{"formula": "InIr₄Sr₂Sb₃", "sg": "P4̄m2", "xc": "r²SCAN", "optical reflectivity R at 450 nm [%]": 43, "optical reflectivity R at 550 nm [%]": 50, "optical reflectivity R at 633 nm [%]": 53, "optical reflectivity R at 650 nm [%]": 54}
{"formula": "MoCs₂BrCl₆", "sg": "P1̄", "xc": "r²SCAN+U+rVV10", "hole effective mass at 5° from [011] [m0]": 1.1, "mh* (3° from a*) [m0]": 4.7, "hole effective mass at 8° from [011̄] [m0]": 7.6}
{"formula": "Zr₃Mn₃S₈", "sg": "R3̄m", "xc": "r²SCAN", "elastic shear modulus [GPa]": 26.2, "Young's modulus E [GPa]": 70.7, "Poisson's ratio": 0.35, "density [g cm⁻³]": 3.92, "bulk modulus of elasticity [GPa]": 77.8, "AU": 0.39}
{"formula": "La8Sn2Ge", "sg": "C2/m", "xc": "r²SCAN", "Fermi-level density of states [per eV per atom]": 1.04}
{"formula": "Ga₄AuNi₃La₂", "sg": "P4̄m2", "xc": "r²SCAN", "imaginary part of the dielectric constant due to interband transitions at 3 eV": 10, "imaginary part of the dielectric constant due to interband transitions at 5 eV": 6.9}
{"formula": "KLiSrI4", "sg": "P21/m", "xc": "r²SCAN+rVV10", "zz component of the K electric-field-gradient tensor in its principal axis system [×10²¹ V/m²]": -0.77, "ηQ(K)": 0.99, "magnitude of CQ(K) [MHz]": 1.13, "position of the highest-frequency peak in the potassium NQR spectrum [MHz]": 0.650, "zz component of the Li electric-field-gradient tensor in its principal axis system [×10²¹ V/m²]": -0.029, "ηQ(Li)": 0.59}
{"formula": "GaAuPd₂", "sg": "P4/mmm", "xc": "r²SCAN", "imaginary part of the dielectric constant due to interband transitions at 0.5 eV": 63, "imaginary part of the dielectric constant due to interband transitions at 0.75 eV": 27, "imaginary part of the dielectric constant due to interband transitions at 1 eV": 30, "imaginary part of the dielectric constant due to interband transitions at 1.25 eV": 23, "imaginary part of the dielectric constant due to interband transitions at 1.5 eV": 14, "imaginary part of the dielectric constant due to interband transitions at 2 eV": 12}
{"formula": "Os₂SrO₈", "sg": "C2/m", "xc": "r²SCAN+rVV10", "computed band gap [eV]": 0.00}
{"formula": "SnIrY₂", "sg": "P4/mmm", "xc": "r²SCAN", "zz component of the Y electric-field-gradient tensor in its principal axis system [×10²¹ V/m²]": -0.95, "ηQ(Y)": 0.00, "zz component of the Sn electric-field-gradient tensor in its principal axis system [×10²¹ V/m²]": -18.5, "ηQ(Sn)": 0.00}
{"formula": "Cu₉Mg₂Eu", "sg": "P6₃/mmc", "case": "151Eu Mössbauer effect", "xc": "r²SCAN", "isomer shift at Eu nuclei (EuF₃ standard) [mm/s]": -5.0, "Mössbauer quadrupole coupling of europium [mm/s]": 7.36, "zz component of the Eu electric-field-gradient tensor in its principal axis system [×10²¹ V/m²]": 5.86, "ηQ(Eu)": 0.00}
{"formula": "Ga₃Pd₁₂Mg", "sg": "P4/mmm", "xc": "r²SCAN", "Bader partial charge averaged over Mg sites [e]": 1.62, "Bader partial charge averaged over Pd sites [e]": -0.31, "Bader partial charge averaged over Ga sites [e]": 0.70}
{"formula": "Cr₅V₃Ti₄", "sg": "Amm2", "xc": "r²SCAN", "Ti 3d contribution to N(EF) in states per eV per Ti atom": 1.01, "V 3d contribution to N(EF) in states per eV per V atom": 0.84, "Cr 3d contribution to N(EF) in states per eV per Cr atom": 0.70}
{"formula": "KTlMn2Cl6", "sg": "C2/c", "xc": "r²SCAN+U+rVV10", "average electron effective mass [m0]": 3.30}
{"formula": "MnNiAg₂O₄", "sg": "P2/m", "xc": "r²SCAN+U", "ΔEf [eV atom⁻¹]": -1.16}
{"formula": "AuAlS2", "sg": "Pccm", "xc": "r²SCAN+rVV10", "mean Bader atomic volume of gold [Å3]": 26.4, "mean Bader atomic volume of aluminum [Å3]": 5.3, "mean Bader atomic volume of sulfur [Å3]": 28.3}
{"formula": "Pd₉Zr₂Ca", "sg": "P4/mmm", "xc": "r²SCAN", "imaginary part of the dielectric constant due to interband transitions at 3 eV": 15, "imaginary part of the dielectric constant due to interband transitions at 5 eV": 8.0}
{"formula": "Au₃Co₂Hf₃", "sg": "P6̄2m", "xc": "r²SCAN", "elastic shear modulus [GPa]": 73.1, "Young's modulus E [GPa]": 191, "Poisson's ratio": 0.30, "density [g cm⁻³]": 15.3, "bulk modulus of elasticity [GPa]": 160, "AU": 0.05}
{"formula": "TaPd9Al2", "sg": "P4/mmm", "xc": "r²SCAN", "optical reflectivity R at 450 nm [%]": 62, "optical reflectivity R at 550 nm [%]": 66, "optical reflectivity R at 633 nm [%]": 62, "optical reflectivity R at 650 nm [%]": 62}
{"formula": "AcRbSiS₄", "sg": "P2₁/m", "xc": "r²SCAN+SOC", "valence-band spin splitting [meV]": 0.00, "α (VB spin splitting) [eV Å]": 0.00, "CB spin splitting [meV]": 0.00, "CB spin-splitting coefficient α [eV Å]": 0.00}
{"formula": "TiMg₂Y₃S₈", "sg": "R3̄m", "xc": "HSE06", "computed band gap [eV]": 2.03}
{"formula": "TlKGeF₆", "sg": "P312", "xc": "r²SCAN", "energy above the hull (EAH) [meV per atom]": 57, "E_coh per atom [eV atom⁻¹]": 4.02, "density [g cm⁻³]": 4.25, "formation energy per atom including spin-orbit coupling [eV atom⁻¹]": -2.651}
{"formula": "TiZnCsCl₆", "sg": "C2", "xc": "r²SCAN+U+rVV10", "magnitude of CQ(Zn) [MHz]": 1.29, "position of the highest-frequency peak in the zinc NQR spectrum [MHz]": 0.345, "zz component of the Ti electric-field-gradient tensor in its principal axis system [×10²¹ V/m²]": 8.58, "ηQ(Ti)": 0.52, "magnitude of CQ(Ti) [MHz]": 51.2, "position of the highest-frequency peak in the titanium NQR spectrum [MHz]": 10.7}
{"formula": "CsCuZrBr6", "sg": "C2", "xc": "r²SCAN+SOC", "bandgap (r2SCAN, SOC included) [eV]": 1.96}
{"formula": "LaVON2", "sg": "P1", "xc": "r²SCAN", "number of electrons in occupied 5d states per La atom": 1.2, "VBM-referenced center of mass of the occupied La 5d partial DOS [eV]": -3.23, "number of electrons in occupied 4f states per La atom": 0.2, "VBM-referenced center of mass of the occupied La 4f partial DOS [eV]": -2.07, "number of electrons in occupied 3d states per V atom": 3.1, "VBM-referenced center of mass of the occupied V 3d partial DOS [eV]": -3.40}
{"formula": "Ag", "sg": "R3̄m", "xc": "r²SCAN", "number of electrons in occupied 4d states per Ag atom": 9.9, "occupied Ag 4d band center relative to the Fermi level [eV]": -4.74}
{"formula": "AuLaBaSe₂S", "sg": "Cmcm", "xc": "r²SCAN+rVV10 shifted to the HSE06 gap", "computed excess of the optical onset over the energy gap [eV]": 0.34, "lowest photon energy with direct absorption coefficient α_dir ≥ 10 μm⁻¹ [eV]": 3.01, "α_dir(589 nm) [per μm]": 0.00, "theoretical maximum power conversion efficiency of a 0.5 μm thick solar cell from direct absorption [%]": 12.2}
{"formula": "Al₃La₉O₂", "sg": "P3̄m1", "xc": "r²SCAN", "elastic shear modulus [GPa]": 30.8, "Young's modulus E [GPa]": 76.6, "Poisson's ratio": 0.24, "density [g cm⁻³]": 5.85, "bulk modulus of elasticity [GPa]": 49.6, "AU": 0.03}
{"formula": "Cr₃NiO₆", "sg": "R3", "xc": "r²SCAN+U", "ΔEf [eV atom⁻¹]": -2.03}
{"formula": "Cu₂Ir₂Ni₇", "sg": "P1̄", "xc": "r²SCAN", "N(EF) including spin-orbit coupling [per eV per atom]": 0.94, "atomisation energy per atom including spin-orbit effects [eV atom⁻¹]": 4.73}
{"formula": "HfCs₄Se₄", "sg": "I4̄2m", "xc": "r²SCAN+rVV10", "electron effective mass in the ab plane [m0]": 1.1, "me* along c [m0]": 0.74}
{"formula": "Sn₂Ti₄BN", "sg": "P3̄m1", "xc": "r²SCAN", "avg. Im ε_inter for λ from 800 to 2500 nm": 27}
{"formula": "LiAg3TiSe4", "sg": "P-43m", "xc": "HSE06", "computed band gap [eV]": 2.11}